First-principles data

* AlAs (Pa-3): PET-OMAD-S+D3(BJ) (machine-learned potential) formation energy -0.26 eV per atom; vs measured: AlAs (F-43m): formation enthalpy = -27.8 kcal/mol (298 K)
* Al$_2$CuCo (Fm$\bar{3}$m), at the lattice parameters of IrCuAl$_2$: PBEsol+SOC density of states within about 0.2 eV of the Fermi level 0.582 states/eV per atom, largest spin moment on one atom 0.000 μB
* AgNaBeSiSe$_4$ (I$\bar{4}$): PBEsol formation energy -0.56 eV per atom
* Ru2Pt (R32): r2SCAN resistivity times mean free path, ρλ (along c) 5.584 10⁻¹⁶ Ω m²